compound & theory & remark & result \\
\hline
RbLuS₂ (0001) [R-3m] covered by Ti₉Se₂ (100) [Pbam] & r2SCAN+rVV10 & - & shortest interfacial contact distance 3.33 Å; dipole potential step across the interface 2.34 eV \\
ScSe (100) [Fm-3m] deposited on CaCd₂As₂ (0001) [P-3m1] & r2SCAN+rVV10 with HSE06 band edges & this method failed a lab check: a barrier's change between two metals on one substrate & Schottky barrier height for electrons 0.14 eV; Schottky barrier height for holes 0.77 eV \\
SiGe (110) [F-43m] covered by Co₂MnSi (110) [Fm-3m] & r2SCAN+rVV10 & this method failed a lab check: work of separation & ideal work of separation 3.31 J m⁻² \\
single-layer SnO supported on ZrC (100) & r2SCAN+rVV10 & - & rigid work of separation 0.543 J m⁻²; height of the monolayer above the substrate surface 3.013 Å; WF of the contact 4.090 eV; ΔE_vac on adding the sheet -0.008 eV \\